Si(100)-(2×1):H with one H per dimer atom, etch step F2(g) → F (on a further Si) + F (on the site's neighbour Si), with none of the surface's bonds parted (the first reaction of F2 near the Si-Si back bond of (*Si)2(*SiH)SiH; doped with P; P in place of a subsurface Si, two bonds from the site), 1.18 nm² cell
functional: r²SCAN+rVV10
remark: for very heavy doping, and the dopant's effect is uncertain by about 0.1 eV
change in the slab's outward dipole per simulation cell from the unreacted surface to the products before desorption: -0.29 e Å